Computed values

bare Cu(111), dicarbonyl(cyclopentadienyl)(ethyl)ruthenium adsorbed on a full inhibitor layer of aniline (bound by aniline → C6H6N* + ½ H2; 5.4 per nm²), less one molecule per cell,, 1.48 nm² cell, gas at 10 Pa | transition-state theory on optB88-vdW//r2SCAN+rVV10 (remark: not checked against measurements; with estimated vibrations) | log10 of the fractional coverage of physisorbed or chemisorbed intact molecules in equilibrium with the gas at 250 °C, not counting reactions: -7.6
clean Mo(110), reaction [C7H5O2]* + MoCl5 → Cl* + [C7H5O2]MoCl4* at a full inhibitor layer of benzoic acid (bound by PhCOOH → C7H5O2* + ½ H2; 2.0 per nm²), 1.54 nm² periodic slab, gas held at 10 Pa | transition-state theory on optB88-vdW//r2SCAN+rVV10 (remark: not checked against measurements; a higher saddle may lie on the way; no saddle was found; the products lie above the transition state; with estimated vibrations) | log10 of the forward turnover frequency in s⁻¹ at 400 °C, neglecting the reverse reaction: 4.1
clean W(110), tricarbonyl(cycloheptatriene)molybdenum adsorbed on a full inhibitor layer of pyridine (bound by pyridine → C5H4N* + ½ H2; 4.7 per nm²), simulation cell cross-section 1.48 nm² | r2SCAN+rVV10 (remark: not checked against measurements) | non-dissociative adsorption energy (negative if bound): -0.62 eV
bare Co(0001), reaction C6H9* + H2O → hexyne + OH* at a full inhibitor layer of 3-hexyne (bound by hexyne → C6H9* + ½ H2; 3.4 per nm²), 1.47 nm² cell, gas at 10 Pa | transition-state theory on r2SCAN+rVV10 (remark: this method missed its lab check on layers' densities and losses; a higher saddle may lie on the way; the loss may only thin the layer) | log10 of the site-normalised net rate (s⁻¹) at 150 °C, parallel reactions not considered: -5.6 | log10 of the site-normalised net rate (s⁻¹) at 250 °C, parallel reactions not considered: -4.3 | log10 of the site-normalised net rate (s⁻¹) at 350 °C, parallel reactions not considered: -3.4 | log10 of the site-normalised net rate (s⁻¹) at 450 °C, parallel reactions not considered: -2.8